Formula; Space group; Case; Method; Remark; Result
gas-phase abstraction Cu(P(CH3)3)(acac) + NH2 → Cu(P(CH2)(CH3)2)(acac) + NH3; -; acac: acetylacetonate; transition-state theory with Eckart tunneling on PBE0-D3(BJ)//ωB97X-D3(BJ); "not checked against measurements; overstated, as the saddle lies below the reactants"; "log10 of the rate constant in cm³ molecule⁻¹ s⁻¹ (100 °C, high-pressure limit) -10.0; log10 of the rate constant in cm³ molecule⁻¹ s⁻¹ (200 °C, high-pressure limit) -10.9; log10 of the rate constant in cm³ molecule⁻¹ s⁻¹ (300 °C, high-pressure limit) -11.5; log10 of the rate constant in cm³ molecule⁻¹ s⁻¹ (400 °C, high-pressure limit) -11.9"
InNi2Lu2; Cmmm, no. 65; orientation average, monocrystalline, completely diffuse surface scattering, lattice constant a < b; PBEsol + a Boltzmann size-effect model; "not checked against measurements; its bulk resistivity comes from a calculation that missed its lab check"; "square-wire resistivity at 295 K (5 nm wide) 53.7 μΩ cm; square-wire resistivity at 295 K (10 nm wide) 35.7 μΩ cm; square-wire resistivity at 295 K (20 nm wide) 26.6 μΩ cm; square-wire resistivity at 295 K (50 nm wide) 21.5 μΩ cm"
the aqueous cleavage of the Al-As bond of Al(OH)2(H2O)-AsH2 (a cluster model of AlAs) by OH⁻; -; 3 further explicit waters, etchant at 1 mol/L, hydrolysis; ωB97M-V/SMD//B3LYP-D4; "this method missed its lab check; the metal has fewer neighbors than in many solids, so may react far more easily than its film; the metal may hold too few waters; ωB97M-V's barriers on metals are below measured ones"; "Gibbs energy barrier at 25 °C (largest rise from the reactants or any minimum reached first) 21.5 kJ/mol; log10 of the Eyring rate per bond in s⁻¹ (25 °C, 1 mol/L of etchant) 9.0"
wurtzite ZnO; P63mc, no. 186; (S_{O}–N_{O}) defect complex, charge 0, spin 1/2, about Cs symmetry, nucleus: O with 4 Zn at 1.97 to 1.99 Å, 3.13 Å from the atom with the most spin, mean of 2 alike; DD-PBE0 on HSE06 geometries; -; "isotropic ¹⁷O hyperfine coupling a -9.21 MHz; axial ¹⁷O hyperfine coupling b (A∥ = a + 2b) -4.96 MHz; quadrupole coupling eQVzz/h of ¹⁷O -0.21 MHz; net spin on the atom (in its Voronoi cell) 0.028 electrons"
hydroxylated bixbyite-phase Y2O3(111) with 3.1 × 10¹⁴ bridging OH per cm²; -; those unreacted O-H bonds that were held in place (4 per cell) around the step O-H* + MoO2Cl2 → O-MoO2Cl* + HCl, 1.9 nm² surface cell; finite-field PBEsol; "not checked against measurements; the product may have lower forms; each bond is taken as a local mode"; summed infrared intensity of their stretches (after the step, field normal to the surface) 45 km/mol
MFM capacitor at 0 V (ferroelectric: tetragonal P4mm PbZr0.5Ti0.5O3 (001), both electrodes: V (001)); -; 16 cation planes thick, ending in (Zr,Ti)O2 below and PbO above, ordered alloy, bcc V strained to fit the film, single domain, polarized toward the top interface; RPBE on r2SCAN+rVV10 geometries; "not checked against measurements; the electrode is strained by up to 5.3%; a band edge is near the Fermi level in r2SCAN+rVV10, so carriers may spill into the film"; out-of-plane electric field in the film (negative if it opposes the polarization) 1.3 MV/cm
the Σ19 (116)[1-10] symmetric tilt grain boundary in fcc Rh; -; -; PBEsol + Landauer transport; the same calculation in r2SCAN missed its lab check; specific resistance 0.415 fΩ m²
bare Ta(110); -; "reaction Cl* + H* → HCl (ligand's removal by adsorbed hydrogen; following HCl → Cl* + H*), 1.23 nm² cell"; rev-vdW-DF2//r2SCAN+rVV10; not checked against measurements; reaction energy (to the separated products) 3.46 eV
aqueous [Hf(H3SiO4)2(H2O)6]²⁺ ion; -; "dodecahedral, singlet, ligand bound by 2 O, protonated at O ×6; ligand, in any protonation state: silicate"; B3LYP-D4/C-PCM with no outer waters; -; "shortest bond length from Hf to the ligand's O 2.017 Å; longest bond length from Hf to the ligand's O 2.022 Å; shortest bond length from Hf to water 2.281 Å; longest bond length from Hf to water 2.349 Å"
antipolar Pbca phase of HfO2 with Y and Nb substituted on 6.25% and 6.25% of the cation sites, respectively; -; coherent with the (001) plane of the polar phase at +2% biaxial strain, in its own most stable orientation, one SQS supercell (Hf28Y2Nb2O64); r2SCAN meta-GGA; not checked against measurements; energy relative to the polar Pca21 film -14.6 meV per formula unit
Zn4SeS3; P-43m; Si on S's site, an ordered alloy; r2SCAN with HSE06 band edges; -; "zero phonon line (hole capture at charge -1) 1.69 eV; relaxation energy (hole capture at charge -1) 0.38 eV; mean phonon energy (hole capture at charge -1) 21 meV; lower bound on the Huang Rhys factor (hole capture at charge -1) 17.6; classical barrier to nonradiative capture (hole capture at charge -1) 1.15 eV; emission width at 300 K (hole capture at charge -1) 0.34 eV"
amorphous In-Zn oxide (In:Zn = 2:1); -; O atom (bonded to 3 In and 1 Zn at 2.08 to 2.24 Å), defect-free, quenched sample 4; LAK on r2SCAN geometries; "such values missed their lab check; a learned potential made the glass"; quadrupole coupling C_Q of ¹⁷O -3.08 MHz